{"formula": "SnHfS2Se2", "sg": "No. 10", "xc": "SevenNet-0 (machine-learned potential)", "remark": "doubtful: it includes the strain energy of another functional's geometry", "formation energy [eV per atom]": -0.92}
{"formula": "Pd7Fe", "sg": "No. 225", "case": "+1.5% equibiaxial strain in (110)", "xc": "LDA", "density of states within about 0.2 eV of the Fermi energy [states/eV per atom]": 1.349, "DOS spin polarization near EF [%]": -27.19, "largest local magnetic moment (spin contribution) [μB]": 3.296, "magnetocrystalline anisotropy energy (positive for an easy axis) [meV per atom]": -0.003, "K_MCA (> 0 for an easy axis) [MJ/m³]": -0.031, "local orbital moment on the most magnetic species [μB]": 0.074}